Computed values

## γ-TiH (P42/mmc), r2SCAN structure
HSE06 results
remark: the lattice has imaginary phonons at 295 K in one or more functionals
mean Fermi velocity: 4.93 ×10⁵ m/s

## lutetium tetraboride (No. 127), r²SCAN geometry
LAK results
mean Fermi velocity: 7.69 ×10⁵ m/s